First-principles data

Crystal  Symmetry  Case  Method  E_surf [J/m^2]
rock-salt MnN  -  (100) surface, outermost layer MnN, subsurface MnN  DFT-r2SCAN  0.98
Ca2GaGeP  P21/m  (001) surface, ending in Ca over Ge  r2SCAN+rVV10  0.78
Y5HfN6  C2/m  (131) surface, outermost layer N, subsurface Y5HfN4  DFT-r2SCAN  1.22
D019 Fe3Sn  P63/mmc  (10-11) surface, outermost layer 2 Fe, subsurface Sn  DFT-r2SCAN  1.63
Sr3Fe2O5  Immm  (011) surface, ending in half a plane of Sr over O, Sr and O  r2SCAN+U  1.18
chalcopyrite MgSnAs2  I-42d  (101) surface, ending in half a plane of As over Mg, As and Sn  r2SCAN+rVV10  0.87
Ba3Al2P4  Pnma  (011) surface, outermost layer Ba, subsurface AlP  r2SCAN+rVV10  0.85
MgZrO3  R3c  (11-20) surface, outermost layer a half layer of O, subsurface O, a half layer of O and Mg2Zr2  DFT-r2SCAN  1.69
BaPt(PO4)2  C2/m  (11-2) surface, outermost layer O, subsurface O and O  DFT-r2SCAN  0.94
CuIn3As2Se2  P-4m2  (001) surface, outermost layer a half layer of Cu, subsurface Se  r2SCAN+rVV10  0.37
HgTe  P3221  (10-12) surface, outermost layer Te, subsurface Hg3Te  r2SCAN+rVV10  0.32
Ca4Nb2O9  P21/c  (001) surface, outermost layer a half layer of O, subsurface CaO  DFT-r2SCAN  1.39
Cr2GeS4  Fd-3m  (111) surface, outermost layer a half layer of Cr, subsurface Ge  DFT-r2SCAN  0.41
CaZn3(CO3)4  R32  (01-12) surface, outermost layer O, subsurface O, ZnC, O and O  DFT-r2SCAN  0.62
CaHf2Rh3  P4/mmm  (001) surface, outermost layer a half layer of Ca, subsurface Rh  DFT-r2SCAN  0.97
La2Te4O11  C2/c  (001) surface, outermost layer a half layer of O, subsurface Te  DFT-r2SCAN  0.29
Tb2Cu2In  P4/mbm  (100) surface, ending in Tb over Cu  DFT-r2SCAN  1.39
fct FePt  -  (101) surface, outermost layer FePt, subsurface FePt  DFT-r2SCAN  1.85
UPdGe  Pnma  (101) surface, outermost layer U2PdGe, subsurface PdGe  DFT-r2SCAN  1.21
CrFe2Rh  I4/mmm  (112) surface, outermost layer CrFe2Rh, subsurface CrFe2Rh  DFT-r2SCAN  2.07
TmCuGe  P63/mmc  (10-12) surface, outermost layer CuGe, subsurface 2 Tm  DFT-r2SCAN  1.32
Ru2Si  Pnma  (100) surface, outermost layer Ru, subsurface Ru and Si  DFT-r2SCAN  2.65
Ni2Mn3O8  C2/m  (100) surface, outermost layer Ni, subsurface 4 O  r2SCAN+U  0.71
Ba2HfTe2S2  I4/mmm  (100) surface, outermost layer Ba2HfTe2S2, subsurface Ba2HfTe2S2  r2SCAN+rVV10  0.69